Calculations on neutral Va_Pu in plutonium trichloride [P63/m] (24-atom supercell) with mTASK (remark: doubtful) yield a density of states within about 0.4 eV of the Fermi level of 0.583 states/eV per atom and a spin polarisation near the Fermi level of 100 %. Calculations on neutral Ni_Al (next to 6 Al, 4 Co, 2 Ni and 2 Ru) in Ru2Co3NiAl6 [Pmmm] (24-atom supercell) with BEEF-vdW yield a density of states within about 0.4 eV of the Fermi level of 0.576 states/eV per atom, a spin polarisation near the Fermi level of -5.73 %, a net spin moment of the cell of 1.963 μB and a largest spin moment on one atom of 0.491 μB. With vdW-DF-cx, we obtain for BaLa3Sr4Zn2 [Amm2] a density of states within about 0.4 eV of the Fermi level of 1.179 states/eV per atom. With LDA, we obtain for Zr_Hf in Ca3HfPd4 [P4/mmm] (substituted fraction x = 1/4) (remark: doubtful) a density of states within about 0.4 eV of the Fermi level of 0.514 states/eV per atom. Calculations on neutral Ge_Mo in WMoGeSi3 [P4mm] (24-atom supercell) with GGA-PBEsol yield a density of states within about 0.4 eV of the Fermi level of 0.303 states/eV per atom. Calculations on Sc4Nb6Ge5As [Amm2] (widely separated impurity pair) with SG4 yield a density of states within about 0.4 eV of the Fermi level of 0.546 states/eV per atom. Calculations on neutral Va_Mg (next to 12 Mg) in Mg7In [Fm-3m] (64-atom supercell) with GGA-PBEsol yield a density of states within about 0.4 eV of the Fermi level of 0.439 states/eV per atom. Calculations on Ni substituting for Zn (5-fold site) in Ca3Cu3Zn8 [C2/m] (1 in 16) with HSE06 yield a density of states within about 0.4 eV of the Fermi level of 0.356 states/eV per atom. Calculations on a neutral O interstitial in AgCu6In [P-6m2] (24-atom cell) with r²SCAN yield a density of states within about 0.4 eV of the Fermi level of 0.261 states/eV per atom. Calculations on Co_Rh in Zr3Rh2PdAl3 [P31m] (substituted fraction x = 1/6) with HSE12 yield a density of states within about 0.4 eV of the Fermi level of 0.286 states/eV per atom. Calculations on neutral Va_Ir (5-fold site) in La2Ir3PtSn4 [P-4m2] (30-atom supercell) with r²SCAN yield a density of states within about 0.4 eV of the Fermi level of 0.619 states/eV per atom. Calculations on K_Cs in Cs2TaBr2I4 [C2/m] (substituted fraction x = 1/8) with r²SCAN yield a density of states within about 0.4 eV of the Fermi level of 0.704 states/eV per atom. Calculations on Hf2Ta4C5 [C2/m] with r2SCAN+rVV10 yield a density of states within about 0.4 eV of the Fermi level of 0.295 states/eV per atom. Calculations on a neutral Re-on-Se antisite (next to 3 Mo) in Mo3ReS4Se4 [Imm2] (24-atom cell) with HSE06 yield a density of states within about 0.4 eV of the Fermi level of 0.366 states/eV per atom. With HSEsol, we obtain for enargite-type Cu3SbS4 a density of states within about 0.4 eV of the Fermi level of 0.006 states/eV per atom. With r²SCAN, we obtain for neutral Va_Ti in HfTiSb [P4/nmm] (24-atom supercell) a density of states within about 0.4 eV of the Fermi level of 0.644 states/eV per atom.